compound & space group & functional & result \\
\hline
ZnRh$_{5}$Fe$_{2}$B$_{2}$ & P4/mbm & r²SCAN+SOC & MAE per unit volume -0.35 MJ/m³; magneto-crystalline anisotropy energy E$_{MCA}$ -0.13 meV per magnetic atom \\
Mn$_{6}$GeSi & P4/mmm, #123 & r²SCAN+SOC & MAE per unit volume -0.63 MJ/m³; magneto-crystalline anisotropy energy E$_{MCA}$ -0.069 meV per magnetic atom \\
lanthanum iron germanide (LaFeGe$_{3}$) & I4mm, #107 & r²SCAN+SOC & MAE per unit volume -0.13 MJ/m³; magneto-crystalline anisotropy energy E$_{MCA}$ -0.078 meV per magnetic atom \\
barium iron platinum oxide (Ba$_{4}$Fe$_{2}$PtO$_{10}$) & Cmce, #64 & r²SCAN+SOC & MAE per unit volume 0.40 MJ/m³; magneto-crystalline anisotropy energy E$_{MCA}$ 0.31 meV per magnetic atom; anisotropy field 2.7 T; κ (magnetic hardness) 1.89; theoretical maximum energy product 28 kJ/m³ \\
ZnCr2Se2S2 & F-43m & r²SCAN+SOC & MAE per unit volume -0.0046 MJ/m³; magneto-crystalline anisotropy energy E$_{MCA}$ -0.0019 meV per magnetic atom \\
thallium manganese vanadium selenide (Tl$_{2}$Mn$_{2}$VSe$_{4}$) & C2/m, #12 & r²SCAN+SOC & MAE per unit volume 0.015 MJ/m³; magneto-crystalline anisotropy energy E$_{MCA}$ 0.0070 meV per magnetic atom \\
Ni-Ir-Ga compound Ni$_{9}$IrGa$_{2}$ & P4/mmm, #123 & r²SCAN+SOC & MAE per unit volume 3.39 MJ/m³; magneto-crystalline anisotropy energy E$_{MCA}$ 0.36 meV per magnetic atom; anisotropy field 19 T; κ (magnetic hardness) 4.51; theoretical maximum energy product 42 kJ/m³ \\
Rh-Pd-Cu compound RhPd$_{15}$Cu$_{4}$ & P4/mmm, #123 & r²SCAN+SOC & MAE per unit volume -0.14 MJ/m³; magneto-crystalline anisotropy energy E$_{MCA}$ -0.25 meV per magnetic atom \\
V-Cr-Ru compound V$_{5}$Cr$_{4}$Ru & P4/mmm, #123 & r²SCAN+SOC & MAE per unit volume 0.010 MJ/m³; magneto-crystalline anisotropy energy E$_{MCA}$ 0.0009 meV per magnetic atom \\
V-Fe-Pd compound VFePd$_{6}$ & P4/mmm, #123 & r²SCAN+SOC & MAE per unit volume 0.12 MJ/m³; magneto-crystalline anisotropy energy E$_{MCA}$ 0.044 meV per magnetic atom \\
Nb-Co-Ru compound Nb$_{6}$CoRu$_{5}$ & C2/m, #12 & r²SCAN+SOC & MAE per unit volume 0.037 MJ/m³; magneto-crystalline anisotropy energy E$_{MCA}$ 0.043 meV per magnetic atom \\
Cr-Rh-Ir compound Cr$_{3}$RhIr$_{4}$ & I4/mmm, #139 & r²SCAN+SOC & MAE per unit volume -12.4 MJ/m³; magneto-crystalline anisotropy energy E$_{MCA}$ -2.8 meV per magnetic atom \\